Simulation summary

| formula | symmetry | case | functional | remark | result |
|---|---|---|---|---|---|
| NiSi2 | Fm-3m | Ta migration by the interstitial mechanism | r2SCAN | - | Bader charge of Ta (at the transition state) 0.99 e; magnetic moment of Ta (at the transition state) 0 μB; relaxation volume (at the transition state) 27.0 Å³; shortest Ta-Ni distance (at the transition state) 2.30 Å; shortest Ta-Si distance (at the transition state) 2.46 Å |
| wurtzite ZnO(10-10) bearing 11.9 F per nm² after fluorination | - | Ta atom (in Cl4Ta; bonded to 4 Cl, and to O and F of the surface) of reacted TaCl5 (split into Cl4Ta (on F, O and Zn) and Cl (on Zn)), coverage 0.75 per nm² | r2SCAN on r2SCAN+rVV10 geometries | the surface is metastable, as it has a lower form; other products may be lower; less sure, as electrons probably drifted into a level that the hole pulls down | Bader charge of Ta (with the core hole, counting its charge) 2.43 e; adsorbate's gain of Bader electrons with the core hole (which overstates the charge transfer) 0.59 |
| uncovered, distorted (100) face of TaN in its cubic phase | - | surface Ta atom (bonded to 4 N, and to C of the adsorbate; 0.7 Å below the adsorbate-free surface's top heavy atom; one of 2 alike) beside reacted CF (split into C (on N and Ta) and F (on Ta)), coverage 0.65 per nm² | r2SCAN on r2SCAN+rVV10 geometries | the thin slab distorts; the surface is metastable, as it has a lower form; other products may be lower | Bader charge of Ta (ground state) 1.75 e; Bader charge of Ta (with the core hole, counting its charge) 1.21 e |